Mo2S2SeTe (space group P3m1) (-3% biaxial strain in the (0001) plane, other dimensions held) was studied in r²SCAN+D3(BJ), where its lowest zone-centre optic mode frequency (negative when imaginary) equals 32.98 1/cm. Within HSE06 hybrid DFT, HfZrN2O (space group I4mm) is found to have an E_form of -2.37 eV/atom. STe2Zn3 (space group P3m1) (-0.5% uniaxial strain along [1-100]) was studied in HSE06 hybrid DFT, where its calculated lowest direct bandgap equals 1.194 eV, its harmonic average of the effective mass of holes over crystal directions equals 0.334 m_e, its strain energy equals 0.181 meV/atom and its uniaxial tensile stress (negative in compression) equals -0.345 GPa. Within r2SCAN meta-GGA, In3PAsSb (space group Pm) (-1.2% uniaxial strain along [100]) is found to have a longest center-to-vertex distance in the Sb coordination polyhedron of 2.811 angstrom and a strain averaged over the two transverse directions of 0.323 %. Within r2SCAN meta-GGA, NaSSeY (space group R3m) is found to have a m_e* of 0.54 m_e. Al3As6In4P (space group R3m) was studied in DFT (PBEsol), where its E_form equals -0.28 eV/atom. Within LDA+SOC, CSe2 (space group P42/mnm) (at 2 GPa) is found to have a m_e* of 0.62 m_e. Ca2CdPSb (space group Cmc21) (-0.5% uniaxial strain along [100]) was studied in DFT (PBEsol), where its average volume per atom equals 25.9 Å³ per atom. Within DFT (PBEsol), YSc4AlN6 (space group P3m1) is found to have a modulus of rigidity (Hill average) of 144.4 GPa, a modulus of elasticity (Hill average) of 351.7 GPa, a second-order elastic constant C11 of 402.3 GPa, a second-order elastic constant C12 of 118.4 GPa, a second-order elastic constant C13 of 98.42 GPa and a second-order elastic constant C33 of 435.0 GPa. Within r2SCAN meta-GGA, Sr2SnBi2 (space group Immm) is found to have a lattice parameter a of 4.629 angstrom, a unit-cell edge length b of 7.735 angstrom, a unit cell dimension c of 9.731 angstrom, a density of 6.787 g/cc and a mean NN distance of 3.348 angstrom. Within WC, InNb8 (space group I4/mmm) is found to have a calculated VBM–CBM gap of 0.00 eV. Ga2SSeTe (space group Cc) was studied in LAK, where its strong-absorption onset (α = 10 μm⁻¹) equals 2.901 eV, its reflectance at 589 nm equals 21.98 %, its index of refraction at 589 nm equals 2.765, its extinction coefficient at 589 nm equals 0.000, its index of refraction at 193 nm equals 1.999 and its extinction coefficient at 193 nm equals 1.795. BCl5GeH3PSn (space group P21/m) (at 1 GPa) was studied in DFT-LDA, where its m_e* equals 1.03 m_e. PtNi2Si (space group I-4m2) was studied in DFT (PBEsol), where its average volume per atom equals 11.8 Å³ per atom. Within DFT (PBEsol), TiTaCu5Pt (space group Pmm2) is found to have an E_form of -0.05 eV/atom. Within SOGGA11, VBr3 (space group C2/m) (spins alternating (100) planes) is found to have a total magnetic moment per atom of 0.00 μB/atom.